* amorphous HfO2 with 6.7 OH per nm², reaction O-H* + LaCp3 → O-La(C5H5)2* + CpH (LaCp3 = tris(cyclopentadienyl)lanthanum) at a full inhibitor layer of butanethiol (bound by BuSH + OH* → C4H9S* + H2O; 3.3 per nm²), less one molecule per cell,, 1.19 nm² cell, gas at 10 Pa: transition-state theory on ωB97M-V//r2SCAN+rVV10 (remark: not checked against measurements; one patch of a glass that a learned potential made; with estimated vibrations) lg(r<sub>net</sub> / s⁻¹) per site, competing pathways excluded, T = 150 °C 1.1, lg(r<sub>net</sub> / s⁻¹) per site, competing pathways excluded, T = 250 °C 3.4, lg(r<sub>net</sub> / s⁻¹) per site, competing pathways excluded, T = 350 °C 3.2
* clean TiN (100) facet, reaction MoCl5 → MoCl4* + Cl* at a full inhibitor layer of 1,2-ethanedithiol (bound by ethanedithiol → C2H5S2* + ½ H2; 3.4 per nm²), A = 1.78 nm², P = 10 Pa: transition-state theory on rev-vdW-DF2//r2SCAN+rVV10 (remark: not checked against measurements; from a constrained structure, not a true saddle; its electronic state is in doubt; other bonds change too; the adsorbed precursor is ionized, so this holds only at about one per cell; the inhibitors move aside, over an unknown barrier; the rate leaves out the wait in a deeper state, so may be far too fast; the reference layer relaxed to a lower form; the top may be a constrained point on the way into the layer; with estimated vibrations) lg(r<sub>net</sub> / s⁻¹) per site, competing pathways excluded, T = 250 °C 4.1, lg(r<sub>net</sub> / s⁻¹) per site, competing pathways excluded, T = 400 °C 1.5, lg(r<sub>net</sub> / s⁻¹) per site, competing pathways excluded, T = 550 °C -1.5